Computed values

When Li4SrP2 [R-3m, no. 166] is calculated with PET-MAD-S 1.6 (machine-learned potential) (remark: without LO-TO splitting), the highest optical phonon frequency at Γ is 441 cm⁻¹.

We ran r²SCAN on Zn2CuAl3 [P-3m1] (remark: without LO-TO splitting) and found that its highest optical phonon frequency at Γ is 272 cm⁻¹.

When pyrochlore calcium pyrotantalate (at 7.5 gigapascals) is calculated with r²SCAN (remark: without LO-TO splitting), the highest optical phonon frequency at Γ is 950 cm⁻¹.

When Sn2Ag2LaSr [P-3m1, no. 164] is calculated with r²SCAN (remark: without LO-TO splitting), the highest optical phonon frequency at Γ is 156 cm⁻¹.